DFT results

the reaction SiH2I2* → SiH2I* + I* on Si-terminated tetragonal MoSi2(112) precovered with 2.4 (CH3)3CN per nm², 1.65 nm² cell by rev-vdW-DF2 (remark: this method missed its lab check on clean surfaces' barriers; the clean surface's cell may differ in width) → change in transition-state energy from the clean surface, with both energies relative to the gas 0.51 eV
Rh(111) slab, initially bare, with O surface coverage of 4.0 atoms per square nanometre, reaction 1/2 O2(g) → O(surface), 0.75 nm² cell by r2SCAN+rVV10 (remark: this method missed its lab check; r2SCAN+rVV10's magnetism here may be an artefact) → coverage-averaged reaction energy, 0 → this coverage -2.27 eV, ΔE$_{r}$ averaged over the coverage interval starting at 1.3 nm⁻² and ending at this coverage -2.27 eV
hexagonal La2O3 in P-3m1, Al on La's site next to Hf on La's site, charge +1, C1 but nearly Cs symmetry, local vibrational mode: the highest of 5, mainly a stretch of O-Al by PBEsol at r2SCAN's lattice (remark: its lab check passed, but had no case like this) → ν$_{harm}$ 677 cm^-1
a single Mg adatom on TiN(111), with a full layer of NH in the places of the next N by transition-state theory on r2SCAN+rVV10 (remark: this method missed its lab check on barriers; an idealized termination) → hopping rate per path in the easiest direction at 25 °C 480 s⁻¹, hopping rate per path in the easiest direction at 100 °C 53000 s⁻¹, hopping rate per path in the easiest direction at 250 °C 1.2e+07 s⁻¹, hopping rate per path in the easiest direction at 400 °C 2.3e+08 s⁻¹